Y2SbO2 (I4/mmm); r²SCAN; formation energy from the elements: -2.97 eV/atom
CaMg2Zr3N6 (Fddd); r²SCAN; formation energy from the elements: -1.62 eV/atom